Calculated properties

We ran r2SCAN on MgZnS2 in I-42d (+2% uniaxial strain along [110]) and found that its strain energy E_s is 1.810 meV atom⁻¹ and its uniaxial stress (+ tensile, − compressive) is 1.367 GPa.